1. Fe7Ti in Im-3m, neutral iron vacancy (V_Fe) (next to 6 Fe and 2 Ti), 32-atom supercell: DFT-r2SCAN (remark: doubtful) N(E) within ~0.4 eV of EF 0.704 states/eV per atom, spin polarization ratio near the Fermi energy -50.70 %, total spin moment ms of the cell 60.98 μB, highest spin magnetic moment among all atomic sites 2.782 μB
2. Al5CuNi3Co in P4mm, neutral nickel-on-copper antisite defect (Ni_Cu), 40-atom supercell, referenced to the pure elements: DFT-r2SCAN E_f -0.8 eV
3. PdZr2H2, slab cut parallel to the (100) plane, slab thickness of about 8 Å: DFT-HSE06 theoretical E_gap 0.0 eV
4. ZnMg2S2Se in Cmc21, (1 1 0)-oriented surface, 18.0 Å thick layer: DFT-PBEsol valence band maximum below the vacuum level 6.4 eV